First-principles data

gas-phase dissociative ionization e⁻ + HiPr-fmd → (CH3)2CHNHCHNC(CH3)2 + H⁺ + 2 e⁻, parent molecule: N,N'-diisopropylformamidine; r2SCAN-D4//ωB97X-D3(BJ); thermochemical threshold energy at 0 K 16.91 eV